neodymium cobalt antimonide (Nd₂CoSb₄) (P4̄m2)
functional: r2SCAN+rVV10
formation energy from the elements: -0.81 eV atom⁻¹

Li-Pt-In compound Li₂PtIn (F4̄3m), (110)-oriented surface
functional: r2SCAN
γ_surf: 0.93 J/m^2

Ir3B2 (Fdd2), dilute Al solute
functional: r2SCAN
solution energy of Al: -0.76 eV
solution energy of Al referenced to its chemical potential at saturation: 1.32 eV
change in supercell volume due to one Al atom: -0.1 Å³

potassium silver zirconium sulfide (KAgZrS₃) (Cmc2₁), no spin
functional: r2SCAN+rVV10
volume per atom: 22.8 Å³ per atom

Mg-Ir-In compound Mg₃Ir₂In₂ (P6₃/mmc)
functional: r2SCAN
magnetic moment: 0.00 μB/atom

SrMo₂O₄(AsO₄)₂ (P2₁/c)
functional: r2SCAN
rigidity modulus: 33 GPa
E: 84 GPa

chromium iron antimonide (CrFeSb₄) (P2/m)
functional: r2SCAN
maximum atomic magnetic moment μ_max: 3.08 μB
J_s: 0.00 T
spin polarization ratio at the Fermi energy (absolute value): 0.00 %
energy advantage of parallel spin alignment over the best alternative arrangement: -50 meV per magnetic atom

Sn₆SiO₈ (P2₁)
functional: r2SCAN
formation energy from the elements: -1.69 eV atom⁻¹

ordered ZnTe₀.₅S₀.₅ (Cm), neutral missing sulfur atom
functional: r2SCAN+rVV10
net moment change per monovacancy (ΔM_vac): 0.00 μB

lanthanum nickel copper germanide (La₂Ni₄CuGe₃) (P4mm)
functional: r2SCAN
volumetric mass density: 7.73 g/cm³
energy relative to the most stable decomposition products: 51 meV atom⁻¹
E_coh: 4.74 eV atom⁻¹
Fermi-level density of states: 0.75 per eV per atom

barium tin oxide (Ba₃SnO₄) (P2₁/c), (001)-oriented surface
functional: r2SCAN
remark: perhaps lowered by a distortion
γ_surf: 0.52 J/m^2

Cu₂ZnSnTe₃S (Cm)
functional: r2SCAN+rVV10
volume per atom: 25.8 Å³ per atom